Calculations on rhombohedral Al3As7Ga2In2 in R3m, rhombohedral with PET-MAD-S 1.6 (machine-learned potential) yield a Voigt–Reuss–Hill shear modulus of 34.97 GPa, a Hill-averaged Young's modulus of 88.42 GPa, a c11 of 114.0 GPa, a c12 of 39.04 GPa, a c13 of 31.78 GPa and a c33 of 129.3 GPa.

Calculations on tetragonal As3Lu2Y in I4/mmm, tetragonal with SevenNet-l3i5 (machine-learned potential) yield a Voigt–Reuss–Hill shear modulus of 42.69 GPa, a Hill-averaged Young's modulus of 108.6 GPa, a c11 of 133.6 GPa, a c12 of 67.28 GPa, a c13 of 37.82 GPa and a c33 of 163.1 GPa.

Calculations on cubic Ni3W in Pm-3n, cubic with PET-OMat-S (machine-learned potential) yield a Voigt–Reuss–Hill shear modulus of 39.48 GPa, a Hill-averaged Young's modulus of 112.3 GPa, a c11 of 459.9 GPa, a c12 of 133.0 GPa, a c44 of 6.10 GPa and a Hill-averaged Poisson ratio of 0.423.

Calculations on trigonal ordered HgS0.75Se0.25 in P3m1, trigonal with Stillinger-Weber (force field) yield a Voigt–Reuss–Hill shear modulus of 22.69 GPa, a Hill-averaged Young's modulus of 60.85 GPa, a c11 of 96.06 GPa, a c12 of 50.37 GPa, a c13 of 45.43 GPa and a c33 of 100.2 GPa.

Calculations on TiNi3Au2 in Cmmm with PET-OMat-S (machine-learned potential) yield a Voigt–Reuss–Hill shear modulus of 68.27 GPa, a Hill-averaged Young's modulus of 180.7 GPa, a Hill-averaged Poisson ratio of 0.323, an aggregate compressional wave velocity VP of 4.583 km s⁻¹, a polycrystalline transverse sound velocity of 2.342 km s⁻¹ and a θD^el of 326.1 K.

Calculations on orthorhombic Ag2CdSSe3Ti in Amm2, orthorhombic with MACE-MPA-0 (machine-learned potential) yield a Voigt–Reuss–Hill shear modulus of 9.16 GPa, a Hill-averaged Young's modulus of 25.23 GPa, a Hill-averaged Poisson ratio of 0.378, an aggregate compressional wave velocity VP of 3.065 km s⁻¹, a polycrystalline transverse sound velocity of 1.359 km s⁻¹ and a θD^el of 152.2 K.

With PET-MAD-S 1.6 (machine-learned potential), we obtain for monoclinic MoPb3S6Se2 in C2/m, monoclinic a Voigt–Reuss–Hill shear modulus of 16.59 GPa, a Hill-averaged Young's modulus of 41.54 GPa, a Hill-averaged Poisson ratio of 0.252, an aggregate compressional wave velocity VP of 3.019 km s⁻¹, a polycrystalline transverse sound velocity of 1.738 km s⁻¹ and a θD^el of 191.7 K.

With PET-OMat-S (machine-learned potential), we obtain for NiZr4N5 in I4/m a Voigt–Reuss–Hill shear modulus of 94.68 GPa, a Hill-averaged Young's modulus of 248.9 GPa, a c11 of 322.0 GPa, a c12 of 191.4 GPa, a c13 of 139.9 GPa and a c33 of 428.7 GPa.